Simulation summary

MACE-MPA-0 (machine-learned potential) predicts that Ni3Ag2Cu3Al4 in P3m1 has a bulk modulus of 118 GPa. GGA-PBE predicts that cubic perovskite BaNbO3 (+4.5% shear strain between [110] and [001]) has a theoretical band gap of 0.00 eV. GGA-PBE gives Fe2Co3Pt in Cmmm (-2% biaxial strain in the (001) plane) a lattice constant a of 4.086 Å, a lattice constant b of 12.13 Å, a lattice constant c of 2.955 Å, a density of 10.96 g/cm³, a mean distance to the nearest neighbour of 2.456 Å and a shortest distance from Co to its first shell of neighbours of 2.434 Å. MACE-MPA-0 (machine-learned potential) gives HfNbSiGeO8 in I-4m2 a bulk modulus of 205 GPa. DFT-LDA gives LiI in Fm-3m a mean electron effective mass of 0.56 electron masses. r2SCAN meta-GGA gives Hf5NbC6 in C2/m a density of states within about 0.4 eV of the Fermi level of 0.160 states/eV per atom. rev-vdW-DF2 gives CdSnO2 in P4/nmm (at 3 GPa) a mean electron effective mass of 0.61 electron masses. SevenNet-l3i5 (machine-learned potential) predicts that Mo4TiN5 in R-3m (remark: without LO-TO splitting) has a highest zone-center phonon frequency of 570 cm⁻¹.